First-principles data

crystal & symmetry & case & functional & remark & result \\
\hline
gaseous Pd(CO)2 & - & name: dicarbonylpalladium & r2SCAN-D4//ωB97X-D3(BJ) & not checked against measurements & vertical ionization energy 8.76 eV; IP_ad 8.71 eV; vertical electron affinity 0.61 eV; EA (adiabatic) 0.83 eV; anion vertical detachment energy 0.90 eV \\
bare (110) face of molybdenum & - & triethylaluminium adsorbed on a full inhibitor layer of aniline (bound by aniline → C6H6N* + ½ H2; 2.6 per nm²), less one molecule per cell,, lateral cell area 1.54 nm², under 10 Pa of gas & transition-state theory on rev-vdW-DF2//r2SCAN+rVV10 & not checked against measurements; with estimated vibrations & base-10 logarithm of the equilibrium fractional coverage of the intact adsorbate at 250 °C, without reactions 0.0 \\
amorphous In-Ga-Zn oxide (In:Ga:Zn = 5:1:3) & - & In atom (bonded to 6 O; 3.66 Å from the defect) at interstitial H (charge -1; as H on metal; nearest metals In at 1.8 Å, In at 2.1 Å, Zn at 2.3 Å, In at 3.2 Å and In at 3.3 Å) & r2SCAN meta-GGA & such values missed their lab check, which had only other elements; a learned potential made the glass; usually not the lowest form at this charge; includes a lasting rearrangement of the glass; the sign means little, as η is near 1 & quadrupole coupling constant C_Q of ¹¹⁵In 181 MHz; EFG asymmetry parameter η 0.94 \\
ZrCl4 adsorbed on bare CoSi2(111), ending in a Si-Co-Si trilayer & - & coverage 0.91 per nm², reacted: split into ZrCl3 (on Co and Si) and Cl (on Co and Si), 1 Zr-Cl bond opened & vdW-DF2 & not checked against measurements; other products may be lower & E$_{ads}$ for reactive adsorption from the gas phase (negative if exothermic) -0.52 eV \\
polar orthorhombic (Pca21) ZrO2 with Si on 6.25% of the cation sites, with the dopants filling adjacent cation planes in turn, normal to the polar phase's b axis & - & stress-free, Zr30Si2O64 cell, uniform polarization reversal through the tetragonal structure & HSE06 on r2SCAN+rVV10 geometries & not checked against measurements; the reversed state isn't stable & ΔE‡ to reach the t phase 5.3 meV per formula unit \\
reaction NbF$_5$* + Si* → NbF$_4$* + SiF* on Si-terminated NbSi$_2$(10$\bar{1}$2) & - & - & rev-vdW-DF2 & this method missed its lab check & energy barrier measured from the isolated adsorbed reactants 0.63 eV \\
hydrogen-covered Si(001)-(2×1) surface, apart from the reaction site, with one gallium atom in the nearest equivalent top-layer site that has no bond to the reaction site & - & reaction SiHCl3(g) → SiHCl2* + Cl* (dissociative adsorption) at the two atoms of one dimer (bare Si and bare Si), Ga not H-terminated, 2.36 nm² slab cell & r2SCAN+rVV10 & not checked against measurements & E$_{ads}$ of the unreacted molecule (negative = bound) -0.48 eV; E(product) − E(separated reactants) -2.44 eV \\
process OsO$_2$F$_2$(g) + e⁻ → OsOF$_2$(g) + O⁺(g) + 2e⁻ & - & - & ωB97M-V//ωB97X-D3(BJ) & not checked against measurements & thermodynamic energy threshold E$_{thr}$ at 0 K 18.22 eV \\
interstitial H in amorphous In-Ga-Zn-O with an In:Ga:Zn atomic ratio of 1:1:2 & - & structure 2, 162 atoms per cell & HISS + transition-state theory with r2SCAN prefactors & a learned potential made the glass; the activation energy is too high, to judge by measurements & activation energy for defect diffusion (charge +1, 100–400 °C) 1.18 eV; log10 D$_0$ (cm²/s), q = +1, 100–400 °C -2.3 \\
wurtzite AlN & P63mc & C on Al's site, charge -2, spin 1/2, about Cs symmetry, nucleus: N with 4 Al at 1.80 to 2.16 Å, 2.78 Å from the atom with the most spin & r2SCAN on HSE06 geometries & this charge is never the stable one & ¹⁴N NQCC -0.41 MHz; spin-up minus spin-down electron count in the atom's Voronoi cell 0.048 electrons \\
gas-phase ion-pair formation e⁻ + Ge(dmamp) → Ge⁻ + dmamp⁺ (rearranged) + e⁻ & - & dmamp: 1-dimethylamino-2-methyl-2-propoxo & ωB97M-V//ωB97X-D3(BJ) & not checked against measurements & thermodynamic energy threshold E$_{thr}$ at 0 K 7.72 eV \\
splitting of Al(CH$_2$CHCH$_2$)(CH$_3$)* into Al(CH$_2$CHCH$_2$)* + CH$_3$* on the mixed aluminum/cobalt-terminated CoAl(110) surface & - & - & harmonic transition-state theory on RPBE//rev-vdW-DF2 & - & log10 of the forward rate coefficient in s⁻¹ at 200 °C 0.3; log10 of the forward rate coefficient in s⁻¹ at 300 °C 2.2; log10 of the forward rate coefficient in s⁻¹ at 400 °C 3.5; lg(k$_{rev}$/s⁻¹) at 300 °C, site-normalised, unit coverages 6.2 \\
In-site Cu complexed with added H near the boundary between amorphous Al$_2$O$_3$ and the (001) face of bixbyite In$_2$O$_3$ & - & in bixbyite In$_2$O$_3$, 3.7 Å from interface 1 & HSE06 hybrid DFT & one site in one model; not checked against measurements & binding energy (positive if bound) relative to interstitial H 7.3 Å into the bixbyite In2O3 (Fermi level at the VBM of bixbyite In2O3) 0.57 eV; binding energy (positive if bound) relative to interstitial H 7.3 Å into the bixbyite In2O3 (Fermi level at mid-gap of bixbyite In2O3) 0.88 eV; binding energy (positive if bound) relative to interstitial H 7.3 Å into the bixbyite In2O3 (Fermi level at the CBM of bixbyite In2O3) 0.98 eV \\
gaseous SiFCl2Br⁻ & - & doublet, anion of: bromodichlorofluorosilane & ωB97X-D3(BJ) & - & Hirshfeld atomic charge of Si 0.19 e; Hirshfeld atomic charge of F -0.24 e; lowest net atomic charge on Cl from Hirshfeld population analysis -0.32 e; Hirshfeld charge of the most positive chlorine atom -0.24 e; Hirshfeld atomic charge of Br -0.38 e; Hirshfeld spin population ρ$_{spin}$(Si) 0.50 \\
substitutional Cl on one Sc site 2.6 Å below the Sc-terminated ScSi(010) surface & - & axes c < a < b, Cl relaxes off the site & r2SCAN+rVV10 on rescaled rev-vdW-DF2 geometries & the same calculation in rev-vdW-DF2 missed its lab check on pure metals; run without spin, though it may be magnetic; a whole plane shifted sideways, so it may depend on the slab's size & E$_{sub}$ (Cl from HCl(g) − ½H$_2$(g), Sc to Sc(s)) 3.84 eV \\
Ni(NO) adsorbed on NiAl(110) exposing both Al and Ni atoms & - & - & rev-vdW-DF2 & this method missed its lab check & energy of formation from Ni(s), NH$_3$(g), H$_2$O(g) and H$_2$(g) 2.88 eV \\
elementary step CCCCC* → CCC* + C2* on θ-CuAl$_2$(001) with Al termination & - & - & rev-vdW-DF2 & this method missed its lab check; the surface itself rearranges & activation barrier relative to the adsorbed reactant 1.49 eV \\
Cu$_2$O & Pn$\bar{3}$m & gallium substituting for copper (Ga$_\text{Cu}$) & r2SCAN with HSE06 band edges & - & E$_{ZPL}$ (electron capture, initial charge +1) 1.14 eV; relaxation energy E$_{rel}$ (electron capture, initial charge +1) 0.10 eV; mean phonon energy E$_{ph}$ for capture of an electron by the +1 charge state 45 meV; classical electron capture barrier ΔE$_b$ (initial charge +1) 2.61 eV; emission FWHM at 300 K for electron capture in charge state +1 0.19 eV \\
polar o-HfO$_2$ with 3.12% of the cations replaced by Mg and 1.56% of the O sites left vacant as compensation & - & (111) thin film under -1% biaxial strain, one quasirandom Hf$_{31}$MgO$_{63}$ supercell & r2SCAN+rVV10 & not checked against measurements & average clamped static dielectric constant 20.2; static dielectric constant perpendicular to the film plane at constant strain 21.1; mean optical dielectric constant 4.67; static dielectric constant along the long a axis at fixed strain 18.0; clamped static relative permittivity along b 21.4; static dielectric constant along the polar c axis at fixed strain 21.1 \\
gas-phase reaction Si(CH3)3(NHSi(CH3)3) + Si(O)(OSiH3)3 → Si(CH2)(CH3)2(NHSi(CH3)3) + Si(OH)(OSiH3)3 & - & second reactant: a molecular model of a non-bridging oxygen, which is an Si-O radical; surface modeled: silica & r2SCAN-D4//ωB97X-D3(BJ) & not checked against measurements & heat of reaction ΔH at 298 K -86.4 kJ/mol \\
non-crystalline In–Ga–Zn oxide with [In]:[Ga]:[Zn] = 1:3:2 & - & Ga atom (neighbours O at 1.81, 1.88 and 1.90 Å; nearest metal Zn at 2.92 Å; 1.73 Å from the defect) with the most spin in its sphere at an O vacancy (charge +1; the missing O was bonded to 2 Ga and 1 Zn; nearest metals Ga at 1.7 Å, Ga at 1.8 Å, Zn at 2.0 Å, Ga at 2.7 Å and Zn at 3.4 Å) & HSE06 on r2SCAN geometries & a learned potential made the glass; this form is never the stable one in HSE06 & s contribution to the local spin moment in the PAW sphere 0.089 electrons; p contribution to the atom's net spin in its projector augmented-wave (PAW) sphere 0.108 electrons; d-orbital spin population in the atom's PAW sphere 0.011 electrons \\
bare Ru(0001) & - & bis(ethylcyclopentadienyl)ruthenium adsorbed on a full inhibitor layer of chlorotrimethylsilane (bound by SiMe3Cl → SiC3H8Cl* + ½ H2; 1.9 per nm²), 1.57 nm² cell & r2SCAN+rVV10 & not checked against measurements & E$_{ads}$ of the molecule (negative = bound) -1.07 eV \\
boron atom adsorbed on the (111) surface of rhodium & - & 1.8 boron atoms per square nanometre, energetically most favourable site & rev-vdW-DF2 & this method missed its lab check on pure metals & adsorption energy of B relative to gas-phase BH$_3$ − 3/2 H$_2$ (negative = exothermic) -1.31 eV \\
clean (0001) facet of α-Al$_2$O$_3$ & - & etch step *AlF + HF(g) → *AlF-F + H (on 1 O) (HF splitting its H-F bond; once the site has reacted with 1 HF), 1.37 nm² slab cell & RPBE//r2SCAN+rVV10 & not checked against measurements & adsorption energy E$_{ads}$ prior to reaction, with negative values for exothermic adsorption -0.38 eV; energy of the product relative to the separated reactants 0.04 eV; ΔE of the same dissociation (separated reactants → most stable product found, not necessarily bonded as written) -0.29 eV \\